Simulation summary

With r2SCAN, we obtain for Ni3AgN [Pm-3m] (+3% biaxial strain in the (001) plane, other dimensions held) an electronic density of states near the Fermi level (within about 0.2 eV) of 0.729 states/eV per atom, a spin polarisation of the electronic states near the Fermi level of -58.55 %, a highest spin magnetic moment among all atomic sites of 0.452 μ_B, a strain energy per atom of 25.86 meV per atom and a ⟨σ$_{∥}$⟩ (tension positive) of 11.61 GPa.
Calculations on Ge$_{3}$Sn$_{6}$C [R3m] (at p = 6 GPa) with GAM yield an electronic density of states near the Fermi level (within about 0.2 eV) of 0.134 states/eV per atom.
With PBEsol, we obtain for Si$_{3}$C [R3m] (at p = 2.5 GPa) an electronic density of states near the Fermi level (within about 0.2 eV) of 0.229 states/eV per atom, a Fermi-surface average of v$_{F}$ of 8.442 10⁵ m/s, a directionally averaged bare plasma frequency of 5.753 eV, a bare in-plane plasma frequency ω$_{p}$,ab of 5.976 eV, a c-axis Drude plasma frequency of 5.278 eV and a ⟨ρλ⟩ (orientational average) of 13.36 10⁻¹⁶ Ω m².
Calculations on ordered Nb$_{0.5}$Ta$_{0.5}$C [R$\bar{3}$m] with rev-vdW-DF2 yield an electronic density of states near the Fermi level (within about 0.2 eV) of 0.338 states/eV per atom and a Fermi-surface average of v$_{F}$ of 7.291 10⁵ m/s.
With WC, we obtain for InAuSb$_{2}$ [P$\bar{4}$m2] an electronic density of states near the Fermi level (within about 0.2 eV) of 0.502 states/eV per atom.
With vdW-DF-C09, we obtain for CaPt$_{3}$B [P$\bar{6}$m2] an electronic density of states near the Fermi level (within about 0.2 eV) of 0.143 states/eV per atom.
Calculations on Y$_{2}$Pt$_{2}$Ag [Immm] (with the lattice vectors of Y$_{2}$Pt$_{2}$Cu) with HSE06 (remark: doubtful: the average over energy may be far from the value at the Fermi level itself, and can even change the other way) yield an electronic density of states near the Fermi level (within about 0.2 eV) of 0.423 states/eV per atom.
Calculations on HfTaGa [Fmmm] with mBEEF yield an electronic density of states near the Fermi level (within about 0.2 eV) of 0.398 states/eV per atom.
With r²SCAN+rVV10, we obtain for Co2Al2Si [P-3m1] an electronic density of states near the Fermi level (within about 0.2 eV) of 0.585 states/eV per atom.
Calculations on TaCu$_{3}$ [Pm$\bar{3}$m] with HSE12 yield an electronic density of states near the Fermi level (within about 0.2 eV) of 0.746 states/eV per atom, a Fermi-surface average of v$_{F}$ of 3.216 10⁵ m/s, an elastic constant C$_{11}$ of 122.5 GPa, an elastic constant C$_{12}$ of 170.8 GPa and an elastic constant C$_{44}$ of 49.99 GPa.
With HSE06, we obtain for ordered VTa$_{0.5}$Nb$_{0.5}$N$_{2}$ [P3m1] an electronic density of states near the Fermi level (within about 0.2 eV) of 0.434 states/eV per atom.
Calculations on CaCu5-type SrPt$_{5}$ ((10$\bar{1}$0) in-plane biaxial strain of +2.4%, no out-of-plane cell relaxation) with r2SCAN yield an electronic density of states near the Fermi level (within about 0.2 eV) of 0.621 states/eV per atom, a strain energy per atom of 26.61 meV per atom and a ⟨σ$_{∥}$⟩ (tension positive) of 8.907 GPa.
With r2SCAN, we obtain for ZnAgCu [I4mm] an electronic density of states near the Fermi level (within about 0.2 eV) of 0.245 states/eV per atom, a directionally averaged bare plasma frequency of 8.964 eV, a bare in-plane plasma frequency ω$_{p}$,ab of 9.334 eV, a c-axis Drude plasma frequency of 8.174 eV, a ⟨ρλ⟩ (orientational average) of 8.016 10⁻¹⁶ Ω m² and a (ρλ)_ab of 7.429 10⁻¹⁶ Ω m².
With LDA, we obtain for YTiRu$_{2}$ [P4/mmm] an electronic density of states near the Fermi level (within about 0.2 eV) of 0.503 states/eV per atom and a Fermi-surface average of v$_{F}$ of 5.711 10⁵ m/s.
Calculations on LiCaRuGa$_{3}$ [R3m] ((0001)-plane biaxial strain: +0.75%) with r2SCAN yield an electronic density of states near the Fermi level (within about 0.2 eV) of 0.589 states/eV per atom, a strain energy per atom of 0.901 meV per atom and a ⟨σ$_{∥}$⟩ (tension positive) of 1.062 GPa.
With vdW-DF3-opt2, we obtain for TiVNi [I4mm] an electronic density of states near the Fermi level (within about 0.2 eV) of 1.101 states/eV per atom and a Fermi-surface average of v$_{F}$ of 2.320 10⁵ m/s.